DFT-r2SCAN predicts that ScPt5Ge (P4/mmm) has a modulus of elasticity in shear of 86 GPa and a modulus of elasticity of 227 GPa.
r2SCAN+rVV10 predicts that Zr2In3 (P4/m) has a modulus of elasticity in shear of 57 GPa and a modulus of elasticity of 143 GPa.
r2SCAN+rVV10 predicts that CaY2Te4 (C2/m) has a modulus of elasticity in shear of 22 GPa and a modulus of elasticity of 54 GPa.
DFT-r2SCAN gives Cu3TaS4 (I-42m) a modulus of elasticity in shear of 23 GPa and a modulus of elasticity of 63 GPa.